Compound, Space group, Case, Theory, Remark, Result
A15 V3Si, -, "ε = -3% along [110], all other strain components zero", MS-PBEl, -, "density of states within about 0.2 eV of the Fermi level 1.386 states/eV per atom; energy relative to the unstrained cell 9.284 meV/atom; uniaxial stress, positive in tension -8.813 GPa"
LaSc2In3, "P4/mmm, No. 123", -, rMS-RPBEl, -, density of states within about 0.2 eV of the Fermi level 0.622 states/eV per atom
W2CuCS2, "P3m1, No. 156", at the lattice parameters of Nb2CuCS2, TM, doubtful: the cell isn't fully relaxed, density of states within about 0.2 eV of the Fermi level 0.363 states/eV per atom
SrPtSn2Si, "I4mm, No. 107", at the lattice parameters of BaPtSn2Si, DFT-PBEsol, -, density of states within about 0.2 eV of the Fermi level 0.301 states/eV per atom
NbRuCo2, P4/mmm, +4.5% shear strain between [001] and [110], DFT-r2SCAN, -, density of states within about 0.2 eV of the Fermi level 0.911 states/eV per atom; mean Fermi velocity 3.532 10⁵ m/s; energy relative to the unstrained cell 14.11 meV/atom; shear stress 7.992 GPa
PbSi3C3Sn, "Pm, No. 6", at the lattice parameters of GeSi3C3Sn, DFT-HSE06, -, density of states within about 0.2 eV of the Fermi level 0.128 states/eV per atom
Au3AgZn4, "R-3m, No. 166", at 10 gigapascals, DFT-r2SCAN, -, density of states within about 0.2 eV of the Fermi level 0.220 states/eV per atom
Mn2RuAl3, "P4/mmm, No. 123", -, DFT-HSE06, -, density of states within about 0.2 eV of the Fermi level 0.220 states/eV per atom; spin polarisation near the Fermi level -34.66 %; largest spin moment on one atom 3.999 μB